MnTiSr$_{2}$O$_{6}$ (P4/mmm), at 12 GPa
functional: PBE+U
remark: not the ground state; doubtful
density of states within about 0.2 eV of the Fermi level: 0.047 states/eV per atom
spin polarisation near the Fermi level: -16.41 %

CuLi2Sb (Fm-3m), on the lattice of NaLi2Sb
functional: r2SCAN
density of states within about 0.2 eV of the Fermi level: 0.348 states/eV per atom
mean Fermi velocity: 5.288 10⁵ m/s
largest spin moment on one atom: 0.000 μB

W$_{3}$Ta$_{3}$N$_{4}$ (P4mm), +1.5% uniaxial strain along [001]
functional: r2SCAN+rVV10
density of states within about 0.2 eV of the Fermi level: 0.253 states/eV per atom

γ-CuTi (P4/nmm)
functional: LDA (VWN)
density of states within about 0.2 eV of the Fermi level: 0.600 states/eV per atom
mean Fermi velocity: 3.855 10⁵ m/s

Nb$_{2}$Ta$_{2}$C$_{3}$ (I4/mmm), on the lattice of Cr2Nb2C3
functional: PBEsol
density of states within about 0.2 eV of the Fermi level: 0.367 states/eV per atom

AlB2-type ZrB$_{2}$ (P6/mmm), +2.4% uniaxial strain along [11-20]
functional: r2SCAN
density of states within about 0.2 eV of the Fermi level: 0.103 states/eV per atom
energy relative to the unstrained cell: 9.537 meV/atom
uniaxial stress, positive in tension: 12.21 GPa

WMoO6 (P4/mmm), at 10 GPa
functional: PBE
remark: doubtful
density of states within about 0.2 eV of the Fermi level: 0.097 states/eV per atom

TbZn2Ga (Fm-3m)
functional: PBE
density of states within about 0.2 eV of the Fermi level: 1.181 states/eV per atom
mean Fermi velocity: 2.623 10⁵ m/s
spin polarisation near the Fermi level: -58.42 %
largest spin moment on one atom: 6.551 μB

ordered W$_{0.2}$Mo$_{0.8}$ (R-3m)
functional: PBE
density of states within about 0.2 eV of the Fermi level: 0.829 states/eV per atom

SrNb3O6 (R3m)
functional: r2SCAN
density of states within about 0.2 eV of the Fermi level: 0.407 states/eV per atom

La2CoZrO6 (P4/mmm)
functional: TPSS
density of states within about 0.2 eV of the Fermi level: 0.107 states/eV per atom
spin polarisation near the Fermi level: 48.29 %
largest spin moment on one atom: 0.943 μB

PtPd2NiSi4 (Pm)
functional: PW91
density of states within about 0.2 eV of the Fermi level: 0.280 states/eV per atom

CuNiCo (P3m1)
functional: PBEsol
density of states within about 0.2 eV of the Fermi level: 1.117 states/eV per atom
mean Fermi velocity: 2.954 10⁵ m/s
spin polarisation near the Fermi level: -68.20 %
largest spin moment on one atom: 1.629 μB

CoRuNi2Ge4 (Pm), -2.4% uniaxial strain along [010]
functional: PBEsol
density of states within about 0.2 eV of the Fermi level: 0.435 states/eV per atom
energy relative to the unstrained cell: 2.479 meV/atom
uniaxial stress, positive in tension: -2.358 GPa

MnNbC (I-4m2)
functional: PBEsol
density of states within about 0.2 eV of the Fermi level: 0.714 states/eV per atom
spin polarisation near the Fermi level: -22.07 %
largest spin moment on one atom: 2.156 μB

W3Re (Immm), +1.6% uniaxial strain along [010]
functional: WC
density of states within about 0.2 eV of the Fermi level: 0.663 states/eV per atom
mean Fermi velocity: 6.080 10⁵ m/s

WTiGe (P-62m), +0.5% biaxial strain in the (11-20) plane
functional: optB88-vdW
density of states within about 0.2 eV of the Fermi level: 0.883 states/eV per atom

CuZrSiAs (P4/nmm)
functional: PBEsol
density of states within about 0.2 eV of the Fermi level: 0.186 states/eV per atom

MoNbTe$_{4}$, nanosheet
functional: PBE
density of states within about 0.2 eV of the Fermi level: 0.733 states/eV per atom

B32 CdLi
functional: LDA
density of states within about 0.2 eV of the Fermi level: 0.309 states/eV per atom
mean Fermi velocity: 10.70 10⁵ m/s

W$_{3}$Ta (Ama2)
functional: PBE+SOC
density of states within about 0.2 eV of the Fermi level: 0.641 states/eV per atom

ordered Sn$_{0.5}$Si$_{2}$Ge$_{1.5}$C (Cm), -2% biaxial strain in the (001) plane
functional: PBE+D3
density of states within about 0.2 eV of the Fermi level: 0.071 states/eV per atom

CsCl-type ZnLa (Pm-3m)
functional: PBEsol
density of states within about 0.2 eV of the Fermi level: 1.008 states/eV per atom
mean Fermi velocity: 4.278 10⁵ m/s

AlHf$_{6}$BSb (P-6)
functional: r2SCAN
density of states within about 0.2 eV of the Fermi level: 0.398 states/eV per atom